Computed values

At the DFT (PBEsol) level, a neutral Si vacancy (site 1 of 9) in Ge7Si9 [Cm] (48-atom cell, Si-rich) (remark: doubtful) shows a defect formation energy of 2.71 eV.